First-principles data

Q: What does MACE-MPA-0 (machine-learned potential) give for AlBiO3 (space group R3m, #160) (under biaxial strain of +2.4% in the (0001) plane, other dimensions fixed)?
A: The energy relative to the unstrained cell is 13.93 meV/atom and the mean in-plane stress, positive in tension is 7.507 GPa.

Q: What does PBE+D3(BJ) give for MoSSe (space group P63mc) (+1.5% biaxial strain in the (0001) plane)?
A: The energy relative to the unstrained cell is 5.971 meV/atom and the mean in-plane stress, positive in tension is 3.559 GPa.

Task: estimate the DFT (PBE) result for GaScO3 (space group Cm, #8) (under biaxial strain of -2.4% in the (010) plane, other dimensions fixed).
Answer: energy relative to the unstrained cell 15.09 meV/atom and mean in-plane stress, positive in tension -9.012 GPa

Q: What does PBE0 give for HfTiSn3S5Se5 (space group P3m1) (-1.5% biaxial strain in the (0001) plane) (remark: doubtful: it includes the strain energy of another functional's geometry)?
A: The energy relative to the unstrained cell is 9.819 meV/atom.

Q: What does PET-OMat-S+D3(BJ) (machine-learned potential) give for ordered Zn0.25Cd0.75O (space group P-43m, #215) (-0.5% (001) biaxial strain)?
A: The energy relative to the unstrained cell is 0.148 meV/atom and the mean in-plane stress, positive in tension is -0.313 GPa.

Q: What does DFT (PBE) give for ordered Ge0.5Si0.5O2 (space group Cmmm, #65) (uniaxial strain ∥ [100]: -2%)?
A: The energy relative to the unstrained cell is 5.408 meV/atom and the uniaxial stress, positive in tension is -9.544 GPa.

Q: What does DFT (PBEsol) give for MgAl2S2Se2 (space group I41md) (+3.6% biaxial strain in the (001) plane, other dimensions held)?
A: The energy relative to the unstrained cell is 23.86 meV/atom and the mean in-plane stress, positive in tension is 4.939 GPa.

Task: estimate the DFT (PBEsol) result for Sc3GaO6 (space group R3) (+3% biaxial strain in the (11-20) plane).
Answer: energy relative to the unstrained cell 16.01 meV/atom and mean in-plane stress, positive in tension 7.654 GPa

Q: What does MACE-MPA-0 (machine-learned potential) give for ordered In0.25Ga0.5Al0.25P (space group Amm2, #38) (-3% (100) biaxial strain)?
A: The energy relative to the unstrained cell is 19.21 meV/atom and the mean in-plane stress, positive in tension is -4.572 GPa.

Task: estimate the PET-OMAD-S (machine-learned potential) result for Mg2GeO2Se2 (space group Cm, #8) (-4.5% [010] uniaxial strain, lateral dimensions fixed).
Answer: energy relative to the unstrained cell 10.69 meV/atom and uniaxial stress, positive in tension -3.647 GPa

Task: estimate the DFT (r2SCAN) result for Ge2BiSb3Te8 (space group Pm) (+6.75% shear strain between [100] and [010]).
Answer: energy relative to the unstrained cell 6.664 meV/atom and shear stress 0.841 GPa

Task: estimate the SevenNet-0 (machine-learned potential) result for Al3CuEr2 (space group R-3m, #166) (uniaxial strain ∥ [0001]: -1.6%).
Answer: energy relative to the unstrained cell 1.495 meV/atom and uniaxial stress, positive in tension -1.604 GPa